Simulation summary

HSE06 ΔSCF on r2SCAN+rVV10 geometries predicts that a C atom (in a molecule with no bond to the surface; bonded to H and 2 C; one of 5 alike) of intact adsorbed aniline on α-cristobalite SiO2(101) surface with 4.9 single silanol groups per nm² (surface coverage 0.61 nm⁻²) (remark: its lab check passed, but had no case like this) has a core-level C 1s binding energy (from the vacuum level of the adsorbate-free surface, calibrated to one measured line) of 290.29 eV.
HSE06+D3(BJ) + transition-state theory with a kT/h prefactor gives a regular Hf-O bond near the interface of amorphous HfO2 on monolayer MoS2 (2.1 Å into the amorphous HfO2 from interface 1, total charge 0, reaction: Hf-O + H2 → Hf-H + H-O) (remark: one path at one site in one model; not checked against measurements) a log10 of the zero-point-corrected forward rate per second (at 125 °C) of 5.4 and a log10 of the zero-point-corrected forward rate per second (at 400 °C) of 8.7.